First-principles data

| crystal | case | theory | remark | result |
|---|---|---|---|---|
| (100) face of bare copper | ordered monolayer of the phosphonic acid C8H19O3P (R-PO(OH)2 → RPO3H* + ½ H2, R = octyl), grafting density 5.26 molecules/nm², 2 per simulation cell | r2SCAN+rVV10 on rev-vdW-DF2 geometries | not checked against measurements; a proton has passed between the heads, so the equation gives their average form | reaction energy per molecule (from the uncoated surface and the gas, negative if favourable) -2.61 eV |
| bare Cu2O(111) | ordered monolayer of the thiol C11H24S (R-SH → RS* + H*, R = undecyl, H* on a surface anion), 4.84 molecules per nm², 3 per cell | rev-vdW-DF2 | not checked against measurements; a non-stoichiometric surface may be more stable; the molecules pull a cation off the surface, and may etch it | reaction energy per molecule (from the uncoated surface and the gas, negative if favourable) -2.52 eV; reaction energy per area (from the uncoated surface and the gas, negative if favourable) -12.2 eV/nm² |
| bare monoclinic HfO2(-111) | ordered monolayer of the phosphonic acid C11H23O3P (R-PO(OH)2 → RPO3H* + H*, R = undec-10-enyl, H* on a surface anion), 4.58 molecules per nm², 2 per cell | r2SCAN+rVV10 on rev-vdW-DF2 geometries | not checked against measurements; a proton has passed between the heads, so the equation gives their average form | reaction energy per molecule (from the uncoated surface and the gas, negative if favourable) -3.66 eV |
| (110) face of bare molybdenum | ordered monolayer of the thiol C10H5F17S (R-SH → RS* + ½ H2, R = 1H,1H,2H,2H-perfluorodecyl), grafting density 2.38 molecules/nm², 1 per simulation cell | BEEF-vdW on rev-vdW-DF2 geometries | not checked against measurements | reaction energy per molecule (from the uncoated surface and the gas, negative if favourable) -3.06 eV; work function of the uncoated surface 4.79 eV |
| bare W(110) | ordered monolayer of the sulfonic acid C8H18O3S (R-SO3H → RSO3* + ½ H2, R = octyl), 4.04 molecules per nm², 2 per cell | BEEF-vdW on rev-vdW-DF2 geometries | not checked against measurements | reaction energy per molecule (from the uncoated surface and the gas, negative if favourable) -2.58 eV; work function of the uncoated surface 5.07 eV |
| (0001) face of bare ruthenium | ordered monolayer of the alkyne C14H26 (R-C≡CH → RCC* + ½ H2, R = dodecyl), grafting density 5.29 molecules/nm², 1 per simulation cell | r2SCAN+rVV10 on rev-vdW-DF2 geometries | not checked against measurements | reaction energy per molecule (from the uncoated surface and the gas, negative if favourable) -3.54 eV; work function of the uncoated surface 5.16 eV |
| bare (101)-oriented anatase TiO2 substrate | ordered monolayer of the thiol C18H38S (R-SH → RS* + H*, R = octadecyl, H* on a surface anion), grafting density 3.45 molecules/nm², 2 per simulation cell | optB88-vdW on rev-vdW-DF2 geometries | not checked against measurements; protons moved, so the layer isn't quite the equation's product | reaction energy per molecule (from the uncoated surface and the gas, negative if favourable) -2.95 eV |
| (0001) face of bare cobalt | ordered monolayer of the amine C6H7N (R-NH2 → RNH2*, R = phenyl), grafting density 3.17 molecules/nm², 1 per simulation cell | BEEF-vdW on rev-vdW-DF2 geometries | not checked against measurements | reaction energy per molecule (from the uncoated surface and the gas, negative if favourable) -0.66 eV; work function of the uncoated surface 5.14 eV |
| bare (001) surface of the monoclinic polymorph of WO3 | ordered monolayer of the amine C8H19N (R-NH2 → RNH2*, R = octyl), grafting density 3.69 molecules/nm², 2 per simulation cell | rev-vdW-DF2 | not checked against measurements | reaction energy per molecule (from the uncoated surface and the gas, negative if favourable) -2.11 eV; reaction energy per area (from the uncoated surface and the gas, negative if favourable) -7.8 eV/nm² |
| (111) face of bare silver | ordered monolayer of the phosphonic acid C8H19O3P (R-PO(OH)2 → RPO3H* + ½ H2, R = octyl), grafting density 4.63 molecules/nm², 1 per simulation cell | BEEF-vdW on rev-vdW-DF2 geometries | not checked against measurements | reaction energy per molecule (from the uncoated surface and the gas, negative if favourable) -1.07 eV; work function of the uncoated surface 4.65 eV |
| bare (-111) surface of the monoclinic polymorph of ZrO2 | ordered monolayer of the phosphonic acid C2H7O3P (R-PO(OH)2 → RPO3H* + H*, R = ethyl, H* on a surface anion), grafting density 2.25 molecules/nm², 1 per simulation cell | rev-vdW-DF2 | not checked against measurements; protons moved, so the layer isn't quite the equation's product | reaction energy per molecule (from the uncoated surface and the gas, negative if favourable) -3.51 eV; reaction energy per area (from the uncoated surface and the gas, negative if favourable) -7.9 eV/nm² |
| bare α-Al2O3(0001) slab | ordered monolayer of the carboxylic acid C12H24O3 (R-COOH → RCOO* + H*, R = 11-hydroxyundecyl, H* on a surface anion), grafting density 5.11 molecules/nm², 1 per simulation cell | optB88-vdW on rev-vdW-DF2 geometries | not checked against measurements | reaction energy per molecule (from the uncoated surface and the gas, negative if favourable) -3.57 eV |
| α-quartz SiO2(0001) with 9.7 geminal silanols per nm² | ordered monolayer of the aminosilane C10H17NSi (O-H* + R-SiMe2(NMe2) → O-SiMe2R* + HNMe2, R = phenyl), 2.44 molecules per nm², 2 per cell | BEEF-vdW on rev-vdW-DF2 geometries | not checked against measurements | reaction energy per molecule (from the uncoated surface and the gas, negative if favourable) -0.67 eV |
| (110) face of bare tantalum | ordered monolayer of the phosphonic acid C8H19O3P (R-PO(OH)2 → RPO3H* + ½ H2, R = octyl), grafting density 3.72 molecules/nm², 2 per simulation cell | rev-vdW-DF2 | not checked against measurements | reaction energy per molecule (from the uncoated surface and the gas, negative if favourable) -3.52 eV; reaction energy per area (from the uncoated surface and the gas, negative if favourable) -13.1 eV/nm²; work function of the uncoated surface 5.02 eV |
| Si(111), with one H on each top Si atom | ordered monolayer of the alkene C4H8 (Si-H* + R-CH=CH2 → Si-CH2CH2R*, R = ethyl), 3.13 molecules per nm², 2 per cell | BEEF-vdW on rev-vdW-DF2 geometries | not checked against measurements | reaction energy per molecule (from the uncoated surface and the gas, negative if favourable) -1.28 eV |
| (111) face of bare nickel | ordered monolayer of the thiol C4H10S (R-SH → RS* + ½ H2, R = butyl), grafting density 3.85 molecules/nm², 1 per simulation cell | optB88-vdW on rev-vdW-DF2 geometries | not checked against measurements | reaction energy per molecule (from the uncoated surface and the gas, negative if favourable) -1.97 eV |